Simulation summary

- tetragonal iron aluminum germanide Fe6AlGe (space group P4/mmm): r2SCAN meta-GGA crystallographic density Dx 7.88 g/cm3, energy of cohesion 4.46 eV atom⁻¹
- tetragonal GaSiO3 (space group I41/a): HSE06 hybrid DFT computed direct band gap 4.40 eV
- tetragonal silver indium gallium selenide Ag3InGa2Se6 (space group I-4): r2SCAN+rVV10 crystallographic density Dx 5.71 g/cm3, ΔE vs. competing phases 1 meV per atom, energy of cohesion 3.38 eV atom⁻¹
- orthorhombic samarium platinum germanide SmPtGe2 (space group Immm): r2SCAN meta-GGA (remark: 4f moments left out) net magnetization 0.00 μ_B/atom
- hexagonal hafnium nickel antimonide Hf6NiSb2 (space group P-62m): DFT (PBEsol) ΔHf -0.54 eV atom⁻¹
- Mg16NS15 (space group Fmm2), (011) surface: r2SCAN meta-GGA (remark: may be polar) surface energy σ 0.82 J m-2
- 2H-BaMnO3 (space group P63/mmc): HSE06 hybrid DFT ΔHf -2.31 eV atom⁻¹
- tetragonal aluminum molybdenum oxide Al2MoO6 (space group P42/mnm), gap: HSE06, wavelength: 589, thickness: 500: r2SCAN with independent particles and HSE06's gap, at long wavelengths zero-frequency IPA refractive index n(0) 2.31, static birefringence Δn (IPA) 0.142
- orthorhombic strontium zirconium oxide SrZrO3 (space group Pnma): DFT (PBEsol) ΔHf -3.38 eV atom⁻¹ [expt.: formation enthalpy = -1767.3 kJ/mol, or -3.6634 eV/atom (298 K)]
- MgNiSi2O6 (space group C2/c): r2SCAN+U site magnetic moment (max.) 1.72 Bohr magnetons, magnetisation μ0M 0.00 T, energy of the lowest non-ferromagnetic order relative to the ferromagnetic state -2 meV per magnetic atom
- triclinic Y15Ag16SbSe32 (space group P1): HSE06 hybrid DFT computed bandgap 2.10 eV
- tetragonal magnesium cadmium selenide Mg2Cd3Se5 (space group I-4m2): r2SCAN+rVV10 K0 53 GPa
- hexagonal Ta18Al6C12O (space group P-62m), no spin: r2SCAN meta-GGA volume per atom 13.0 Å³/atom
- orthorhombic cadmium beryllium oxide Cd2BeO3 (space group Cmc21): the study of doping limits (r2SCAN, against HSE06's band edges) n-type Fermi-level limit below EC -1.25 eV, p-type pinning level E_pin − E_VBM 0.68 eV, minimum of the electron and hole doping limits -1.25 eV
- YZn2 (space group Fd-3m): r2SCAN+rVV10 shear modulus μ 47 GPa, E 117 GPa
- BaPbP (space group P4/nmm), (110) surface: r2SCAN meta-GGA work function φ 3.37 eV
- rhombohedral GeSb2Se4 (space group R3m): HSE06 hybrid DFT computed direct band gap 0.31 eV, computed SOC-corrected band gap 0.00 eV
- famatinite (Cu3SbS4), (112) surface plane: RPA, on RPBE's structures ΔE_ads of OH at the RPA level 0.46 eV
- HfTaV4 (space group F-43m): r2SCAN meta-GGA volume per atom 15.6 Å³/atom
- orthorhombic Si2SeS (space group Pmc21): HSE06 hybrid DFT computed direct band gap 1.44 eV
- PdRh2Te6 (space group C2/m): r2SCAN meta-GGA volume per atom 24.8 Å³/atom
- rhombohedral hafnium palladium carbide Hf4PdC3 (space group R-3m): HSE06 hybrid DFT crystallographic density Dx 12.56 g/cm3, ΔE vs. competing phases 63 meV per atom
- tetragonal NdZnSbO (space group P4/nmm): r2SCAN meta-GGA K0 70 GPa
- hexagonal tantalum indium carbide Ta2InC(10-10) (space group P63/mmc): r2SCAN meta-GGA surface energy σ 1.81 J m-2
- Tl3WO7 (space group Cmcm): r2SCAN meta-GGA K0 125 GPa
- monoclinic Li4Ni3Ti3O7(TeO6)(TeO3) (space group Cm): r2SCAN+U net magnetization 0.00 μ_B/atom
- Sr5In3 (space group I4/mcm): revTPSS computed bandgap 0.00 eV
- W7Mo24Cr (space group Fm-3m): r2SCAN meta-GGA net magnetization 0.00 μ_B/atom
- cubic CuAu7 intermetallic (space group Fm-3m), (331) surface plane: r2SCAN meta-GGA surface energy σ 1.04 J m-2
- monoclinic tin tungsten oxide Sn3WO6 (space group C2/c): HSEsol net magnetization 0.00 μ_B/atom
- Ca15Cu16MnO32 (space group I4/mmm): r2SCAN+U ΔHf -1.99 eV atom⁻¹
- beta1-Cu3Al(110): r2SCAN meta-GGA r2SCAN-calculated fluorine adsorption energy ΔE_F -1.083 eV